MgSiO3 (C2/m), (100) surface, 5.2 Å film
functional: DFT-PBE
electron affinity χ: 3.37 eV

CaHfIrZn (F-43m, cubic), neutral Ir antisite on the Zn site, 32-atom simulation cell, with respect to the elemental phases
functional: DFT-PBE
remark: doubtful: it includes the strain energy of another functional's geometry
formation enthalpy: -1.26 eV

gamma-TiAl (P4/mmm), (110) surface, 8.0 Å film
functional: DFT-PBE
N(E) within ~0.2 eV of EF: 1.107 states/eV per atom

RuNiAl2(110) surface (P4/mmm, tetragonal), 4.2 Å slab
functional: DFT-PBE
N(E) within ~0.2 eV of EF: 0.870 states/eV per atom

AlInGa2Sb4 (Pm, monoclinic)
functional: MACE-MPA-0 (machine-learned potential)
E_f: -0.15 eV/atom

Ba2CaNBi (P4/mmm, tetragonal)
functional: DFT-PBEsol
remark: doubtful
G_Hill: 31.94 GPa
VRH Young's modulus: 77.12 GPa
isotropic Poisson ratio (VRH): 0.207
speed of sound (longitudinal, polycrystalline): 3.826 km/s
isotropic aggregate VS: 2.325 km/s
Debye temperature (elastic): 245.5 K

LaMnSi2 (Cmcm), (001) surface, 4.0 Å film
functional: DFT-PBE
N(E) within ~0.2 eV of EF: 0.645 states/eV per atom
spin polarization around the Fermi energy: -14.00 %
max. atomic spin moment ms: 3.175 Bohr magnetons

CrB-type strontium monosilicide(100) surface, 7.2 Å slab
functional: PBE+D3(BJ)
electron work function: 3.36 eV

W3Ge2Si4, (100)-oriented slab, ~12 Å slab cut parallel to the {112} planes of the tetragonal parent structure
functional: DFT (LDA)
a-axis lattice constant: 4.555 angstrom
lattice constant b: 4.556 angstrom
average nearest-neighbour interatomic distance: 2.509 angstrom
height difference Δz between the highest and lowest atoms: 11.16 angstrom

ordered AlSe0.5S0.5 (R3m, rhombohedral), nanosheet, 2-layer slab
functional: PBE+D3(BJ)
remark: doubtful
electron affinity χ: 4.03 eV

ReSTe (F-43m), As substituting for S, 12.5% As
functional: DFT-PBE
computed energy separation between the highest filled and lowest empty states: 0.000 eV

MoSeTe (P-6m2, hexagonal), As on the Se site, 1/8 substitution
functional: PBE+D3(BJ)
remark: doubtful
ΔE_sub: 1.20 eV

AuCuSn2 (P3m1), neutral Cu-on-Sn antisite (site 4 of 6), 36-atom cell, from the pure elements
functional: DFT-r2SCAN
remark: doubtful
formation enthalpy: 1.13 eV

Sc2BiO4Br (P4/mmm)
functional: MACE-MPA-0 (machine-learned potential)
E_f: -2.55 eV/atom

La2C2IBr, nanosheet
functional: DFT-PBE
N(E) within ~0.4 eV of EF: 0.295 states/eV per atom

NbMo3As4 (Pm, monoclinic), Ge on the As site (site 1 of 4), ε_biaxial = -1%, strain plane (001) in the ordered-cell basis, doping level 1/16
functional: DFT-PBE
N(E) within ~0.4 eV of EF: 0.563 states/eV per atom

MoReS4 (C2/m, monoclinic), nanosheet, 5-layer slab
functional: PBE+D3(BJ)
average nearest-neighbour interatomic distance: 2.386 angstrom
height difference Δz between the highest and lowest atoms: 27.45 angstrom
mean layer spacing: 6.037 angstrom

SnGeSb4Te8 (R-3m), As substituting for Te (site 4 of 4), 12.5% As
functional: rev-vdW-DF2
a-axis lattice constant: 4.279 angstrom
lattice parameter c: 81.08 angstrom
⟨dNN⟩ (dopant site, 6-fold coordination): 2.888 angstrom
ΔV_atom/V_atom: -4.681 %

TiSnS3Se (P3m1, trigonal), vanadium on the Ti site, 1/4 substitution
functional: DFT-HSE06
remark: doubtful: the moment doesn't fit the electron count, so bands are partly filled on this k-mesh
computed maximum gap around the Fermi energy: 0.375 eV
computed energy separation between the highest filled and lowest empty states: 0.000 eV
total magnetization of the cell: 2 Bohr magnetons
max. atomic spin moment ms: 1.820 Bohr magnetons

dhcp La (P63/mmc), (0001) surface, 21.2 Å film
functional: DFT-PBE
N(E) within ~0.2 eV of EF: 1.578 states/eV per atom

ordered Sc0.8In0.2N(100) surface (C2/m, monoclinic), 9.2 Å slab
functional: DFT-PBE
electron work function: 3.47 eV

w-boron nitride, neutral B monovacancy, 36-atom supercell, N-rich conditions
functional: SevenNet-l3i5 (machine-learned potential)
formation enthalpy: 5.43 eV

ordered Hf0.6Zr0.4N (C2/m, monoclinic)
functional: DFT-PBEsol
N(E) within ~0.4 eV of EF: 0.307 states/eV per atom

MnSiSb2 (P3m1, trigonal)
functional: PET-OMat-S (machine-learned potential)
atomic volume: 28.8 Å^3/atom